alpha-quartz SiO2, gallium substituting for silicon neighboring phosphorus substituting for silicon, charge state 0 by r²SCAN (remark: such values missed their lab check) => O 1s binding energy shift relative to defect-free bulk in the initial-state approximation (single atom 0.6 Å from the defect centre) 0.51 eV, O 1s binding energy shift from the defect-free crystal in the initial-state approximation, for one atom 2.3 Å from the defect centre (lower value of 2 site types at this distance) -0.94 eV, initial-state ΔEB(O 1s) w.r.t. perfect crystal (one atom at r = 2.3 Å from defect center, higher-valued of 2 site types at this r) 1.41 eV, O 1s binding energy shift relative to defect-free bulk in the initial-state approximation (single atom 2.6 Å from the defect centre) 1.41 eV, O 1s binding energy shift relative to defect-free bulk in the initial-state approximation (single atom 2.7 Å from the defect centre) -0.95 eV, O 1s binding energy shift relative to defect-free bulk in the initial-state approximation (single atom 2.8 Å from the defect centre) 1.37 eV